First-principles data

Within LDA, TiMn$_2$B$_6$ (R$\bar{3}$m) is found to have a DOS within ~0.4 eV of E$_F$ of 0.474 states/eV per atom, a spin polarisation in the vicinity of the Fermi level of -3.98 % and a largest local magnetic moment (spin contribution) of 1.673 μ_B.
P substituting for C (next to 3 Si) in Sn4Si4C5Ge3 (Pm) (10% P) was studied in r²SCAN (remark: doubtful: the cells may differ in a second way, such as a distortion that only some of them made, so their differences needn't come from the stated change), where its DOS within ~0.4 eV of E$_F$ equals 0.132 states/eV per atom.